Simulation summary

A Sn substitutional on In in Ga5InS6 (No. 156) (1 out of 4) was studied in HSE06+D3(BJ) (remark: doubtful), where its computed width of the largest electronic gap close to EF equals 1.562 eV, its total spin moment ms of the cell equals 0.500 μB and its largest atomic spin magnetic moment equals 0.026 μB.
Within r2SCAN+rVV10, a Cl substitutional on N in Mn6CN2 (No. 162) (1 out of 6) is found to have a ΔE_sub of 2.8 eV.
Y3Cu2Au (P4/mmm) was studied in r2SCAN meta-GGA, where its K0 equals 80 GPa.
Within r2SCAN+D3(BJ), an atomically thin sheet of AsP (No. 12) (2-layer stack) is found to have an IP of 5.6 eV.
Pt3W (No. 194) was studied in EAM (force field), where its volume equals 16 Å^3/atom.
Lu substituting for Sc in Sc2Mn3Al (R-3m) (1 in 8) was studied in DFT-LDA (remark: doubtful: it includes the strain energy of another functional's geometry), where its ΔE_sub equals 0.4 eV.
Within DD-RSH-CAM, a Pt substitutional on Ag (10-fold site) in AgSrO2 (No. 12) (1 out of 6) (remark: doubtful) is found to have a computed width of the largest electronic gap close to EF of 1.190 eV.
Cu7Ag3 (110) (No. 123) (film 6.0 angstroms in thickness) was studied in HSE06 hybrid DFT, where its computed band gap Eg equals 0.0 eV.
Within HSE06 hybrid DFT, CrSrF6 (11-20) (No. 166) (film 7.1 angstroms in thickness) is found to have a total magnetic moment per atom of 0.2 μB/atom.
Within r2SCAN meta-GGA, a neutral Zn vacancy defect (site 2 of 2) in Zn2HgCd3Se6 (No. 8) (periodic cell with 36 atoms) is found to have an avg. 1NN radial relaxation around the defect (+ outward, − inward) of -0.021 Å and a max. displacement of host atoms of 0.153 Å.
A P substitutional on Te (site 3 of 4) in Hg5CdS2Te4 (No. 156) (1 out of 12) was studied in MACE-MPA-0 (machine-learned potential), where its ΔE_sub equals 0.8 eV.
LiRb2Sb (No. 63) was studied in PET-MAD-S 1.6+D3(BJ) (machine-learned potential), where its volume equals 38 Å^3/atom.
Within HSE06 hybrid DFT, BiScO4 (No. 65) is found to have a computed ε(lowest unoccupied) − ε(highest occupied) of 1.933 eV.
InMoO4 (010) (No. 65) (film 6.8 angstroms in thickness) was studied in DFT (PBEsol) (remark: doubtful: the cell isn't fully relaxed), where its computed band gap Eg equals 0.0 eV.
MgTi3C (Pm-3m) was studied in r2SCAN meta-GGA, where its average DOS within approximately ±0.4 eV of the Fermi level equals 0.573 states/eV per atom.
Al8N2P4SbAs (Amm2) was studied in r2SCAN meta-GGA, where its ΔHf equals -0.7 eV/atom.